Calculated properties

crystal, case, theory, remark, result
I4/mcm CsN3(100) on P-31m CaSb2O6(10-11), -, r2SCAN+rVV10, -, ideal work of separation 0.72 J m-2; minimum distance across the interface d_min 2.19 Å; interface dipole Δ -1.65 eV
CaGe₀.₂₅Hf₀.₇₅O₃/Pb₀.₅Sr₀.₅TiO₃ heterostructure (substrate: GdScO₃(001)), -, a dielectric-dependent hybrid + SOC, this method failed a lab check: barrier for electrons, conduction band offset ΔEc (positive if lower in CaGe0.25Hf0.75O3) -2.389 eV
HoMg(110) (Pm3̄m) on top of IrO₂(110) (P4₂/mnm), -, r2SCAN+rVV10, -, ideal work of separation 5.78 J m-2; minimum distance across the interface d_min 1.98 Å; junction contact potential -2.26 eV
a-La₀.₇P₀.₃O₁.₈ on GaN, -, dielectric-dependent PBE0, a learned potential made the glass, calculated Eg (insulator) 6.261 eV
crystalline Ir₃Os on an a-ZrO₂ substrate, -, r2SCAN, a learned potential made the glass, vacuum work function of the separated metal slab 5.534 eV; unrelaxed W_sep 1.639 J m-2
"CdGeAs₂(101) (I4̄2d) on top of AgInS₂(101) (I4̄2d), coincidence cell 2", -, r2SCAN+rVV10, -, work of separation W_sep 0.68 J m-2; closest atomic contact across the interface 2.55 Å; interface dipole Δ -1.10 eV
"crystalline TiWC₂ on an a-HfO₂ substrate, interfacial oxygen 4.5 nm⁻²", -, r2SCAN, a learned potential made the glass, vacuum work function of the separated metal slab 5.254 eV
Pmn21 Ag3PS4(010) on I41/a CaMoO4(112), -, r2SCAN+rVV10, -, ideal work of separation 0.48 J m-2; minimum distance across the interface d_min 2.59 Å; interface dipole Δ 0.28 eV
Mo₂C(010) (Pbcn)/Ag₄SiO₄(110) (P4₂/n), -, r2SCAN+rVV10 with HSE06 band edges, this method failed a lab check: a barrier's change between two metals on one substrate, ΦBn 0.50 eV; ΦBp 1.30 eV
CaZrO3/LaSc0.75Al0.25O3 heterostructure (substrate: LaSc0.75Al0.25O3(001)), -, a dielectric-dependent hybrid + SOC, this method failed a lab check: barrier for electrons, conduction band offset ΔEc (positive if lower in CaZrO₃) 0.639 eV
ScCo on 4H-SiC(0001), -, r2SCAN, -, interface energy 1.54 J m-2
Ba₂TiO₄(001) (P2₁/c)/Ba₂NF(101̄4) (R3̄m) stack, -, r2SCAN+rVV10 with HSE06 band edges, -, valence band offset ΔEv (positive if lower in Ba₂NF) -2.87 eV; conduction band offset ΔEc (positive if lower in Ba₂NF) 1.05 eV
HfGe₂(010) (Cmcm) on top of SrZrO₃(010) (Pnma), -, r2SCAN+rVV10, -, minimum distance across the interface d_min 2.04 Å; interface dipole Δ 2.09 eV
Al₀.₀₆₂₅Ga₀.₉₃₇₅As₀.₀₆₂₅Sb₀.₉₃₇₅/In₀.₃₁₂₅Al₀.₆₈₇₅As₀.₃₇₅Sb₀.₆₂₅ heterostructure (substrate: GaSb(110)), -, HSE06 + SOC, -, conduction band offset ΔEc (positive if lower in Al₀.₀₆₂₅Ga₀.₉₃₇₅As₀.₀₆₂₅Sb₀.₉₃₇₅) 0.306 eV; valence band offset ΔEv (positive if lower in In₀.₃₁₂₅Al₀.₆₈₇₅As₀.₃₇₅Sb₀.₆₂₅) 0.429 eV; calculated energy gap of Al₀.₀₆₂₅Ga₀.₉₃₇₅As₀.₀₆₂₅Sb₀.₉₃₇₅ 0.548 eV; calculated energy gap of In₀.₃₁₂₅Al₀.₆₈₇₅As₀.₃₇₅Sb₀.₆₂₅ 1.283 eV
Mg₂Ge(111) (Fm3̄m)/HfSe₂(0001) (P3̄m1) stack, -, r2SCAN+rVV10 with HSE06 band edges, -, valence band offset ΔEv (positive if lower in HfSe₂) 0.86 eV; conduction band offset ΔEc (positive if lower in HfSe₂) 0.28 eV
CuPd(110) on LaOBr(001) (matlockite structure), -, r2SCAN+rVV10 with HSE06 band edges, -, ΦBn 1.64 eV
F-43m CuBr(110) on C2/m Ga2O3(100), -, r2SCAN+rVV10 with HSE06 band edges, -, valence band offset ΔEv (positive if lower in Ga₂O₃) 2.70 eV; conduction band offset ΔEc (positive if lower in Ga₂O₃) 0.72 eV
"C₄₉-TiSi₂–Si(111) interface, with interfacial Pd", -, r2SCAN, -, interface energy 1.01 J m-2
GaN/Ga₀.₈₁₂₅Al₀.₁₈₇₅N heterostructure (substrate: AlN(0001)), -, HSE06 + SOC, this method failed a lab check: barrier for holes, valence band offset ΔEv (positive if lower in Ga0.8125Al0.1875N) 0.148 eV
TaB(010) (Cmcm)/Bi₁₂GeO₂₀(100) (I23), -, r2SCAN+rVV10 with HSE06 band edges, this method failed a lab check: a barrier's change between two metals on one substrate, ΦBp 2.80 eV
WSTe/PtS₂ vdW heterojunction, -, r2SCAN+rVV10 with HSE06 band edges, "unreliable, as it has next to no gap", conduction band offset ΔEc (positive if lower in PtS₂) 1.149 eV
Mg₃Zn on an a-ZrO₂ substrate, -, r2SCAN, a learned potential made the glass, vacuum work function of the separated metal slab 3.532 eV
interstitial O at the ZrSi₂(010)/Si(001) interface, 1.69×10¹⁴/cm², r2SCAN, the contact is strongly strained; an idealized interface; this method failed its lab check, "interstitial site energy in the bulk-like region of Si, referenced to the main interfacial site 0.22 eV; energy difference, interfacial interstitial minus principal interface site 0.00 eV; energy change on moving from the main interface site to an interstitial site in the interior of ZrSi₂ 0.93 eV"
Zn(0001) on B-terminated ZrB₂(0001), -, r2SCAN+rVV10, -, "ideal work of separation 2.69 J m-2; min(W_sep, 2γ_metal) 1.15 J m-2; Young contact angle θY 0 deg; separation between the metal and substrate slabs 2.01 Å"